Calculated properties

| compound | space group | system | theory | remark | result |
|---|---|---|---|---|---|
| Co2Ni | #140 | - | SCAN | - | density of electronic states g(E) within roughly 0.2 eV on either side of the Fermi level 0.971 states/eV per atom; degree of spin polarisation around E_F -72.65 %; maximum atom-resolved spin moment 1.989 μB |
| Co2NiCu | #25 | under biaxial strain of -1.2% in the (001) plane | PBEsol | - | net magnetic moment μ 0.95 μB/atom |
| TiCoGe | #189 | +1.6% biaxial strain in (0001), no Poisson relaxation | PBEsol | - | net magnetic moment μ 0.10 μB/atom |
| Ga3AlB2N6 | #156 | - | PET-OMAD-S (machine-learned potential) | doubtful: it includes the strain energy of another functional's geometry | ΔE_f -0.16 eV per atom |
| Li4MnCo3O8 | #166 | - | PBEsol | - | maximum atom-resolved spin moment 2.294 μB |
| O3-LiNiO2 | - | +3.6% biaxial strain in (0001), no Poisson relaxation | PBE | - | density of electronic states g(E) within roughly 0.2 eV on either side of the Fermi level 0.559 states/eV per atom; ⟨v_F⟩ 1.545 10⁵ m/s; degree of spin polarisation around E_F 99.99 %; maximum atom-resolved spin moment 0.792 μB; ΔE vs. the undeformed cell 23.61 meV per atom; average of the two in-plane principal stresses (tension taken as positive) 11.38 GPa |
| BaSrZr2O6 | #25 | ε_[001] = -2.4%, uniaxial | LDA | - | maximum distance from Zr to its first-shell neighbors 2.095 Å; mean transverse normal strain 0.502 % |
| Bi3SbS3Te3 | - | free-standing 2D crystal | HSE06@PBE | - | calculated direct band gap 1.573 eV |